DFT results

Compound	Symmetry	Method	Result
Cu4Si	Imma	r2SCAN meta-GGA	unscreened Drude plasma frequency ħω_p 6.77 eV; minimum unscreened ħω_p over polarizations 6.39 eV; lowest plasmon frequency 16.64 eV; quasi-static Q_LSPR (−ε1/ε2) at 633 nm 0.46; solar absorptance of an opaque sample 32 %; T_vis of a 10 nm film 32 %
Ca₄O₁₉Ru₆	I23	r2SCAN meta-GGA	⟨V_Bader⟩(Ca) 13.2 Å^3; ⟨V_Bader⟩(Ru) 9.7 Å^3; ⟨V_Bader⟩(O) 13.7 Å^3
Sm2Ni2In	Cmmm	r2SCAN meta-GGA	hyperbolic spectral bandwidth Δ(ħω) 0.00 eV; mean imaginary dielectric constant ε₂ due to interband transitions at wavelengths of 800 to 2500 nm 37
Ir2CrSi	I4/mmm	r²SCAN+SOC	magnetocrystalline anisotropy constant -15.6 MJ/m³; anisotropy energy E_ani -5.2 meV per magnetic atom
Cu₆GeZn₂	P-1	r2SCAN meta-GGA	second-order elastic constant C11 217 GPa; second-order elastic constant C12 119 GPa; second-order elastic constant C13 90.7 GPa; second-order elastic constant C22 212 GPa; second-order elastic constant C23 87.6 GPa; second-order elastic constant C33 232 GPa
Cd₂ClP₃	C2/c	r2SCAN meta-GGA	average partial charge on cadmium by Bader partitioning 0.78 e; average partial charge on phosphorus by Bader partitioning -0.28 e; average partial charge on chlorine by Bader partitioning -0.71 e
C₉H₁₃N₅O₃	P-1	r²SCAN+SOC	magnitude of the valence-band spin splitting 0.00 meV; VB spin-splitting coefficient α 0.00 eV Å; magnitude of the conduction-band spin splitting 0.00 meV; k-linear conduction-band spin-splitting coefficient 0.00 eV Å
AuC₂GeNb₄	P-6m2	r2SCAN meta-GGA	λ_dip (reflectance) 540 nm; reflectance at the local minimum of the reflection spectrum 47 %
AcCs₂ScTe₄	P2/m	r²SCAN+rVV10	effective electron mass in the b direction 0.48 m_e; mn* at 6° to the bc-plane normal 0.77 m_e; electron effective mass me* at 6° from c 1.1 m_e
Nb₂V₂W₃	C2/m	r2SCAN meta-GGA	4d-projected electron count per Nb site in the occupied bands 4.3; DOS-weighted average of E − EF over occupied Nb 4d states -2.13 eV; 3d-projected electron count per V site in the occupied bands 3.9; DOS-weighted average of E − EF over occupied V 3d states -1.39 eV; 5d-projected electron count per W site in the occupied bands 5.0; DOS-weighted average of E − EF over occupied W 5d states -2.29 eV
RbAcCuO3	C2/m	r²SCAN+U	zz component of the Rb electric-field-gradient tensor in its principal axis system -6.20 ×10²¹ V/m²; EFG asymmetry parameter η at the Rb site 0.03; unsigned quadrupole coupling constant (QCC) of Rb 20.0 MHz; highest zero-field quadrupole resonance frequency of the Rb nuclei 10.0 MHz; zz component of the Cu electric-field-gradient tensor in its principal axis system 3.24 ×10²¹ V/m²; EFG asymmetry parameter η at the Cu site 0.05
Co₂NiPt	I-4m2	r2SCAN meta-GGA	⟨V_Bader⟩(Co) 10.3 Å^3; ⟨V_Bader⟩(Ni) 10.5 Å^3; ⟨V_Bader⟩(Pt) 17.1 Å^3